Calculated properties

hybrid DFT (HSE06) predicts that the vacancy-Mg pair (V_C–Mg_Si) in 4H-SiC (4H polytype, charge +1, spin 1/2, on the hexagonal site of Si and the quasi-cubic site of C, about C1 symmetry, nucleus: Si with 4 C at 1.86 to 1.89 Å, 1.86 Å from the atom with the most spin) has a net spin on the atom (in its Voronoi cell) of 0.001 electrons, a net s spin on the atom (in its PAW sphere) of -0.003 electrons, a net p spin on the atom (in its PAW sphere) of -0.008 electrons and a net d spin on the atom (in its PAW sphere) of 0.008 electrons.
PBEsol on HSE06 geometries gives the H-H pair (H_i–H_i) in m-HfO2 (charge -1, spin 1/2, about Ci symmetry, nucleus: Hf with 2 H at 2.05 to 2.49 Å and 7 O at 2.07 to 2.28 Å, 2.05 Å from the atom with the most spin, mean of 2 alike) (remark: this charge is never the stable one) a net spin on the atom (in its Voronoi cell) of 0.118 electrons.